PBEsol run on β-Si3N4(0001) with 6.0 NH2 and 6.0 NH per nm², band of the N-H stretch of hydrogen-bonded NH bonded to two B and Si (one mode per cell) at the reacting site after the step N-H* + B2H6 → N-B2H5* + H2, 1.5 nm² cell (remark: not checked against measurements; the product may have lower forms) finished: out-of-plane IR intensity per cell = 89 km/mol
r2SCAN-D4//ωB97X-D3(BJ) run on the gas-phase dissociative electron attachment e⁻ + BMe2(CH2SiMe3) → BMe2 + CH2SiMe3⁻ (remark: not checked against measurements) finished: thermodynamic threshold (T = 0 K) = 3.48 eV
PBEsol on HSE06 geometries run on α-quartz germania (space group No. 152), Al_{Ge}-N_{O}, charge +1, spin 1/2, about C1 symmetry, nucleus: Ge with 4 O at 1.71 to 1.77 Å, 4.21 Å from the atom with the most spin (remark: the isotropic part lacks core polarization) finished: a_iso(⁷³Ge) = -6.08 MHz, ⁷³Ge anisotropic hf coupling A_aniso (A∥ = A_iso + 2A_aniso) = -0.44 MHz
r2SCAN+rVV10 run on amorphous phase of Zr2Al2O7, one Ar atom, at one cell's lowest site, centred 1.25 Å from the nearest atom of the undisturbed glass, closest contact Ar to Al 2.37 Å, at rest (remark: a learned potential made the glass; bonds of the glass change) finished: highest harmonic frequency of the guest (host atoms fixed) = 300 1/cm, 2nd highest harmonic frequency of the guest (host atoms fixed) = 250 1/cm, harmonic wavenumber ν̃ of the 3rd highest guest mode in a rigid glass matrix = 170 1/cm
transition-state theory on HSE06//r2SCAN+rVV10 with r2SCAN+rVV10's prefactor run on lone Sb ad-atom directly on GaAs(110), with no layer in between (remark: the same calculation in r2SCAN+rVV10 missed its lab check on barriers) finished: site-to-site jump frequency per path along the second-easiest direction at 25 °C = 7.6e-08 s⁻¹, site-to-site jump frequency per path along the second-easiest direction at 100 °C = 0.00067 s⁻¹, site-to-site jump frequency per path along the second-easiest direction at 250 °C = 21 s⁻¹, site-to-site jump frequency per path along the second-easiest direction at 400 °C = 6700 s⁻¹
rev-vdW-DF2 run on clean (10-10) facet of AlN, ordered monolayer of the alcohol C10H5F17O (R-OH → RO* + H*, R = 1H,1H,2H,2H-perfluorodecyl, H* on a surface anion), 3.24 molecules per nm², 1 per cell finished: number of gauche defects in the tails = 0 per cell, average number of molecule–surface bonds = 1 per molecule, adsorbate–surface O–Al bond length = 1.74 Å
r2SCAN run on interstitial H in amorphous Sn-Zn oxide (Sn:Zn = 1:1), charge -1, as a hydroxyl whose O is bonded to Zn at 1.99 Å, Zn at 2.06 Å, Sn at 2.30 Å, with the next O 1.71 Å from H (remark: a learned potential made the glass; this method's wavenumbers just missed their lab check) finished: harmonic vibrational frequency of the O-H stretch = 3241 1/cm, bond length d(O-H) = 0.987 Å, H Bader charge = 0.60 e
r2SCAN molecular dynamics run on initially bare cubic TaN(100), then modified (added O: 1.3 per nm²), recoil ejection of O from the surface, kick along the outward normal to the O atom, which has 1 O-Ta bond to the surface and is outermost, 0.77 nm² cell at 0 K, one trajectory after a recoil of 9.124 eV finished: instantaneous Ek of O in the surface-normal direction at 5.49 fs = 6.01 eV, instantaneous Ek of O in the surface-normal direction at 12.89 fs = 2.88 eV, instantaneous Ek of O in the surface-normal direction at 23.46 fs = 1.51 eV, instantaneous Ek of O in the surface-normal direction at 35.08 fs = 0.97 eV, instantaneous Ek of O in the surface-normal direction at 51.68 fs = 0.64 eV
rev-vdW-DF2 run on single Cr atom adsorbed on bare Si(100) in the p(2×2) asymmetric-dimer reconstruction (remark: the same calculation in r2SCAN+rVV10 missed its lab check on barriers; the adatom is metastable, as it's lower once it enters or rearranges the surface; probably depends on the cell's size) finished: hopping barrier along the easiest diffusion direction = 0.481 eV
HSE06 on r2SCAN geometries run on amorphous indium gallium zinc oxide with an atomic ratio of In:Ga:Zn = 1:2:1, O atom (bonded to 2 Ga and 1 Zn; to 1 In, 2 Ga and 1 Zn without the defect; 2.76 Å from the defect) at interstitial H (charge -1; as a hydroxyl; nearest metals Ga at 2.4 Å, Ga at 2.4 Å, In at 2.8 Å, Ga at 2.9 Å and Ga at 3.0 Å) (remark: such values missed their lab check; a learned potential made the glass; it may ionize in a larger cell; metals trap two of the electrons, and in HSE06 such forms are almost never as stable as charge +1; includes a lasting rearrangement of the glass) finished: electric quadrupole coupling constant C_Q of the O-17 nucleus = 5.29 MHz
optB88-vdW//rev-vdW-DF2 run on cyclo[CCHCH2CHCCHCH2CH]_ads → cyclo[CCCH2CHCCHCH2CH]_ads + H_ads at the platinum (111) surface (remark: the same calculation in rev-vdW-DF2 missed its lab check) finished: Ea from the adsorbed reactant = 1.13 eV
LAK on r2SCAN geometries run on amorphous In-Ga-Zn oxide (In:Ga:Zn = 3:2:1), In atom (bonded to 6 O; 3.68 Å from the defect) at an O vacancy holding two H (charge 0; as two H on metals; the missing O was bonded to 3 In and 1 Ga; nearest metals In at 2.1 Å, Ga at 2.2 Å, In at 2.4 Å, In at 2.4 Å and Ga at 3.7 Å) (remark: such values missed their lab check, which had only other elements; a learned potential made the glass) finished: ¹¹⁵In quadrupolar coupling constant C_Q = -163 MHz
RPBE//rev-vdW-DF2 run on the reaction AlCl3* → AlCl2* + Cl* on Al/Sc-terminated Al3Sc(111) precovered with 5.2 I per nm², 1.16 nm² cell (remark: the saddle has no imaginary mode on a rigid slab; the layer rearranges into a higher form than its reference, and a lower one may exist; any barrier to entering the layer is left out) finished: transition-state energy relative to the gas-phase reactant = 0.82 eV
LC-ωPBE-D3(BJ)/SMD//B3LYP-D4 run on the aqueous cleavage of the Si-Ge bond of SiH2(GeH3)-GeH3 (a cluster model of SiGe) by F⁻ with NH4⁺, 3 further explicit waters, etchant at 1 mol/L, its parts already together, associative path (remark: this method missed its lab check) finished: free energy of the pre-reaction complex with respect to the isolated reactants at 25 °C = 24.7 kJ/mol, activation free energy from the separated reactants to the first transition state (Si–F bond formation) at 25 °C = 72.9 kJ/mol, Gibbs energy change from the separated reactants to the first intermediate (adduct) at 25 °C = 60.7 kJ/mol, ΔG(separated reactants → Int2) at 25 °C, with the bond cleaved and a new substituent on the central atom = 95.1 kJ/mol, Gibbs free energy change ΔG from the free reactants to the 3rd intermediate (bond broken, central atom bearing a new group) at 25 °C = 96.0 kJ/mol, Gibbs free energy of the fourth transition state (H transfer) relative to the separated reactants at 25 °C = 101.7 kJ/mol
r2SCAN+rVV10 with HSE06 band edges run on As2Se3 (arsenic selenide) (space group No. 12), B_{i}, in the growth that favours it most, with chemical potentials relative to the elements of -0.27 eV for B (remark: a lower state may be missing; not checked against measurements) finished: formation energy at the VBM for charge state -1 = 2.01 eV
r2SCAN + harmonic transition-state theory run on RuO2 (ruthenium(IV) oxide) (space group No. 136), argon diffusing interstitially, in the slowest direction, within the (001) plane (remark: not checked against measurements; run without spin, though r2SCAN would give the crystal moments; the small cell strains the interstitial, raising its energy; most of the impurity would be trapped at vacancies, so a measured diffusivity would be lower; reaching this path from the most stable site may cost more) finished: log10 of the diffusion coefficient in m²/s at 100 °C = -26.1, log10 of the diffusion coefficient in m²/s at 400 °C = -17.6, log10 of the diffusion coefficient in m²/s at 800 °C = -13.7, apparent activation energy of the diffusion coefficient at 400 °C = 1.41 eV, log10 D0 (D0 in m²/s, T = 400 °C) = -7.1
HSE06 ΔSCF on r2SCAN geometries run on amorphous InGaZnO4 quenched at 3 K/ps, nearest metal to an H on metal at an O vacancy holding one H (charge -1; with two electrons trapped on metals) (remark: not checked against measurements; a learned potential made the glass; without the cell's charged background, about 0.2 eV higher per unit of positive charge; some sites may ionize in a larger cell; some sites include a lasting rearrangement of the glass; most sites are probably less stable than at charge +1) finished: Zn 2p ⟨ΔEb⟩ over 14 Zn sites (zero at the mean Zn binding energy of the film without defects) = 0.02 eV, min. ΔBE(Zn 2p) (14 Zn sites, vs. mean Zn BE of the defect-free film) = -0.49 eV, Zn 2p binding energy minus its mean over Zn atoms in the defect-free film, highest of 14 sites where the atom in question is Zn = 0.24 eV, chemical shift of the Zn 2p binding energy with respect to its average in the defect-free film, averaged over the 11 Zn atoms bound to 3 O and 1 H = 0.08 eV, chemical shift of the Zn 2p binding energy with respect to its average in the defect-free film, averaged over the 3 Zn atoms bound to 4 O and 1 H = -0.20 eV
rev-vdW-DF2 run on dissociation of cyclo[CH(CH3)CH2CH2CH2CH2]* into cyclo[C(CH3)CH2CH2CH2CH2]* and H* on Sc/Si-terminated ScSi(010) (c < a < b setting) (remark: this method missed its lab check) finished: Ea from the adsorbed reactant = 1.10 eV, transition-state energy relative to the gas-phase reactant = 0.44 eV
RPBE run on RuAl (CsCl prototype), Σ5 (210)[001] symmetric tilt GB, Ti on Ru site, one solute atom per 1.19 nm² (remark: not checked against measurements) finished: min E_seg vs. substitutional solute in bulk RuAl (E_seg < 0: segregation favored) = -1.78 eV
r2SCAN+rVV10 run on Si0.5Ge0.5(100)-(2×1), with one H on each dimer atom, etch step (*GeH)(*Si)2Si(OH) + H2O(g) + H2O(g) → (*Si)2Si(OH)2 + *GeH2 + H2O(g) (H2O breaking the Si-Ge dimer bond, with a second H2O as the proton's relay), at the Si that starts bonded to O at 1.66, Si at 2.35, Si at 2.36 and Ge at 2.47 Å, whose 2.47 Å bond breaks, 1.22 nm² cell (remark: one random arrangement of the alloy) finished: E_coads(with ZPE) − E_coads(without ZPE) for both molecules before reaction = 0.19 eV, zero-point vibrational energy (ZPVE) correction to the reaction energy, with reactants and products at infinite separation = 0.00 eV
PBEsol run on interstitial F at the coincidence interface of tetragonal MoSi2(110) with TiN(001), one solute atom per 1.06 nm², matched at 6:12 surface cells, rotated by 1.7°, TiN strained by 2.7% and -3.8% (remark: the same calculation in r2SCAN missed its lab check; an idealized interface, with no sites tried inside the TiN) finished: Rice-Wang strengthening energy per solute atom (positive = strengthening, negative = embrittling), solute remaining on the MoSi2 surface = -2.35 eV
ωB97M-V/C-PCM//B3LYP-D4 run on Ge-Si bond-breaking step in wet etching of SiGe (modeled by the Ge(SiH3)(OH)2-SiH3 cluster) by liquid water, 2 further explicit waters, in pure water, direct path with no adduct (remark: this method missed its lab check; ωB97M-V's barriers for Ge and SiGe are far above those from measured etch rates) finished: activation free energy at 25 °C (largest rise from the reactants or any earlier minimum) = 168.6 kJ/mol, log10 of the Eyring rate constant per bond (s⁻¹) in pure water at 25 °C = -16.8
r2SCAN run on Ni2Al3 (space group No. 164), vacancy-mediated migration of molybdenum, on Al's site, paired with a vacancy of Al finished: Bader charge of Mo in the lowest-energy configuration = 0.51 e, μ(Mo) in the lowest-energy state = 0 Bohr magnetons, relaxation volume in the lowest-energy state = -2.4 Å^3, shortest Mo-Ni distance in the lowest-energy state = 2.39 Å, shortest Mo-Al distance in the lowest-energy state = 2.79 Å
ωB97M-V//r2SCAN+rVV10 run on SiH3Cl on clean monoclinic ZrO2(-111), coverage 0.75 per nm², intact (remark: not checked against measurements; at best metastable, as a reacted form is lower in r2SCAN+rVV10) finished: binding energy to the surface (negative if bound) = -1.11 eV
transition-state theory on PBEsol run on single carbon atom on the (110) face of aluminum (remark: the same calculation in r2SCAN+rVV10 missed its lab check on barriers; the prefactor is assumed, and may be tenfold off) finished: site-to-site jump frequency per path along the second-easiest direction at 25 °C = 3.0 s⁻¹, site-to-site jump frequency per path along the second-easiest direction at 100 °C = 1100 s⁻¹, site-to-site jump frequency per path along the second-easiest direction at 250 °C = 1e+06 s⁻¹, site-to-site jump frequency per path along the second-easiest direction at 400 °C = 4.9e+07 s⁻¹
r2SCAN run on ScAl (space group No. 221), Si_{Al}, rich limits set by the pure elements or spontaneous vacancies, ignoring other compounds (remark: not checked against measurements) finished: solution energy of Si under Sc-rich conditions, relative to bulk Si = -0.87 eV, solution energy of Si under Al-rich conditions, relative to bulk Si = 0.11 eV
LAK on r2SCAN geometries run on amorphous ternary oxide containing indium and gallium in a mole ratio of 3 to 1, O atom (bonded to 3 In and 1 Ga; 2.64 Å from the defect) at interstitial H (charge -1; as H on metal; nearest metals Ga at 1.6 Å, Ga at 2.9 Å, In at 2.9 Å, In at 3.0 Å and Ga at 3.2 Å) (remark: such values missed their lab check; a learned potential made the glass; usually not the lowest form at this charge) finished: electric quadrupole coupling constant C_Q of the O-17 nucleus = 1.42 MHz
transition-state theory with Eckart tunneling on ωB97M-V//ωB97X-D3(BJ) run on the gas-phase ligand exchange SiH2I2 + Al(N(CH3)2)3 → SiH2IN(CH3)2 + Al(N(CH3)2)2I (remark: not checked against measurements; overstated, as the saddle lies below the reactants) finished: log10(k∞/cm³ molecule⁻¹ s⁻¹) at 100 °C = -15.0, log10(k∞/cm³ molecule⁻¹ s⁻¹) at 200 °C = -15.1, log10(k∞/cm³ molecule⁻¹ s⁻¹) at 300 °C = -15.2, log10(k∞/cm³ molecule⁻¹ s⁻¹) at 400 °C = -15.3
HSE06 run on O vacancy near the interface of Hf0.5Zr0.5O2 on SiO2 on Si(001), 0.9 Å into the amorphous SiO2 from interface 2, the first interface of SiO2 with Hf0.5Zr0.5O2, at a site bonded to 1 Si + 1 Zr (remark: one site in one model; one charge is only metastable; includes a wider rearrangement of the stack; this method missed its lab check; includes rebonding) finished: ΔQ (+2/0) = 22.3 amu^½ Å
rev-vdW-DF2 run on BH2OC(CF3)(CHC(CF3)(O))(ads) → BHOC(CF3)(CHC(CF3)(O))(ads) + H(ads) on Cu(111) finished: zero-point vibrational energy correction to the forward reaction barrier = -0.16 eV
HSE06 run on beta-gallium(III) oxide, Fe_{Ga}-Ge_{Ga}, charge +1, spin 5/2, on the Ga site with 4 O at a mean 1.84 Å and the Ga site with 6 O at a mean 2.00 Å, about C1 symmetry, nucleus: O with 2 Ga at 1.84 to 1.95 Å and 1 Fe at 1.93 Å, 1.93 Å from the atom with the most spin finished: ¹⁷O A_iso = -13.9 MHz, ¹⁷O dipolar hyperfine coupling T (A∥ = a_iso + 2T) = -2.70 MHz, quadrupolar coupling constant χ of oxygen-17 = 4.27 MHz, ηQ = 0.67, Voronoi atomic spin population ρ = 0.155 electrons, s-orbital spin population in the atom's PAW sphere = 0.009 electrons
B2GP-PLYP-D3(BJ)//ωB97X-D3(BJ) run on gas-phase dissociative ionization e⁻ + V(NtBu)H3 → VH3 + NtBu⁺ (rearranged) + 2 e⁻ (remark: not checked against measurements; the double hybrid and the other functionals disagree) finished: thermodynamic threshold (T = 0 K) = 11.22 eV